According to LAK + Landauer transport, asymmetric coincidence boundary in fcc Cu (Σ27, 35.4°, (1 -4 1)∥(-11 -4 5)) with an C interstitial (position 22 in the MLIP stability order of 65 sites (most stable = 1), coverage of 1.23 solute atoms per nm²) (remark: the same calculation in r2SCAN missed its lab check on pure metals' clean boundaries) has an excess specific resistance relative to the clean boundary of 0.121 fΩ m², a specific resistance of 0.292 fΩ m², a ⟨R⟩, average electron reflection probability of 24.8 % and an areal Landauer conductance of 0.8488 ×10¹⁵ S/m². According to LAK + Landauer transport, Sn segregated to the Σ3 (111)[1-10] symmetric tilt GB in body-centred cubic Mo (substitutional solute on the Mo site, 5.82 atoms nm⁻²) (remark: the same calculation in r2SCAN missed its lab check on pure metals' clean boundaries; may not be converged) has an excess specific resistance relative to the clean boundary of 1.31 fΩ m², a specific resistance of 2.11 fΩ m², a ⟨R⟩, average electron reflection probability of 71.0 % and an areal Landauer conductance of 0.3362 ×10¹⁵ S/m². At the LAK + Landauer transport level, Ti at the (11-22)[1-100] symmetric tilt grain boundary in hcp Ru (substituting for Ru, 1.06 solute atoms per nm²) (remark: the same calculation in r2SCAN missed its lab check on pure metals' clean boundaries; may not be converged) shows an excess specific resistance relative to the clean boundary of 0.071 fΩ m², a specific resistance of 0.465 fΩ m², a ⟨R⟩, average electron reflection probability of 43.9 % and an areal Landauer conductance of 0.9451 ×10¹⁵ S/m². At the LAK + Landauer transport level, Al at the Σ11 (113)[1-10] STGB in fcc Rh (substitutional solute on the Rh site, 8.35 atoms nm⁻²) (remark: the same calculation in r2SCAN missed its lab check on pure metals' clean boundaries; may not be converged) shows an excess specific resistance relative to the clean boundary of 0.423 fΩ m², a specific resistance of 0.609 fΩ m², a ⟨R⟩, average electron reflection probability of 59.2 % and an areal Landauer conductance of 0.9715 ×10¹⁵ S/m². According to LAK + Landauer transport, Si on the Ni site at the Σ3 (111)[1-10] symmetric tilt grain boundary of CsCl-type NiAl (solute coverage of 3.52 nm⁻²) (remark: the same calculation in r2SCAN missed its lab check on pure metals' clean boundaries; may not be converged) has an excess specific resistance relative to the clean boundary of 0.388 fΩ m², a specific resistance of 1.11 fΩ m², a ⟨R⟩, average electron reflection probability of 54.4 % and an areal Landauer conductance of 0.4920 ×10¹⁵ S/m². According to LAK + Landauer transport, sulfur at a Σ3 (112)[1-10] symmetrical tilt grain boundary in face-centered cubic iridium (substitutional solute on the Ir site, 2.76 atoms nm⁻²) (remark: the same calculation in r2SCAN missed its lab check on pure metals' clean boundaries; may not be converged) has an excess specific resistance relative to the clean boundary of 0.129 fΩ m², a specific resistance of 0.733 fΩ m², a ⟨R⟩, average electron reflection probability of 59.0 % and an areal Landauer conductance of 0.8059 ×10¹⁵ S/m². According to PBEsol + Landauer transport, Cu occupying Al sites at a symmetric tilt boundary in CsCl-type RuAl (Σ = 5, boundary plane (310), tilt axis [001]) (solute coverage of 1.18 nm⁻²) (remark: the same calculation in r2SCAN missed its lab check on pure metals' clean boundaries; may not be converged) has an excess specific resistance relative to the clean boundary of 0.040 fΩ m², a specific resistance of 2.29 fΩ m², a ⟨R⟩, average electron reflection probability of 75.0 % and an areal Landauer conductance of 0.3277 ×10¹⁵ S/m². At the r2SCAN + Landauer transport level, substitutional Mo (on Ti) at the (011) twin interface in Strukturbericht C54 TiSi2 (0.88 solute atoms per nm², with a the shortest axis and c the longest) (remark: this method missed its lab check on pure metals' clean boundaries; the solute hardly binds there; the solute's site lies off the boundary plane; may not be converged) shows an excess specific resistance relative to the clean boundary of 0.153 fΩ m², a specific resistance of 0.980 fΩ m², a ⟨R⟩, average electron reflection probability of 37.5 % and an areal Landauer conductance of 0.3825 ×10¹⁵ S/m². According to PBEsol + Landauer transport, interstitial O at the (112)[1-10] symmetric tilt grain boundary in C11b MoSi2 (solute coverage of 4.89 nm⁻²) (remark: the same calculation in r2SCAN missed its lab check on pure metals' clean boundaries; may not be converged; sensitive to the cell, as the crystal has few channels) has an excess specific resistance relative to the clean boundary of -6.3 fΩ m², a specific resistance of 7.39 fΩ m², a ⟨R⟩, average electron reflection probability of 51.6 % and an areal Landauer conductance of 0.06989 ×10¹⁵ S/m². According to LAK + Landauer transport, Cu substituting for Si at the Σ5 (310)[001] symmetric tilt grain boundary in fluorite CoSi2 (1.12 solute atoms per nm²) (remark: the same calculation in r2SCAN missed its lab check on pure metals' clean boundaries; a lower structure may exist; may not be converged) has an excess specific resistance relative to the clean boundary of 0.030 fΩ m², a specific resistance of 2.51 fΩ m², a ⟨R⟩, average electron reflection probability of 66.3 % and an areal Landauer conductance of 0.2648 ×10¹⁵ S/m².